Simulation summary

With r²SCAN, we obtain for VFe2Be in No. 225 a ρ_calc of 6.98 g/cm³, a cohesive energy E_c of 4.49 eV atom⁻¹ and a Fermi-level density of states of 0.71 per eV per atom.
Calculations on K4Mn3H2S6 in No. 5 with r²SCAN yield a largest local moment of 4.08 Bohr magnetons, a saturation magnetization of 0.18 T and a FM stabilisation energy against the most favourable competing order of -385 meV per magnetic atom.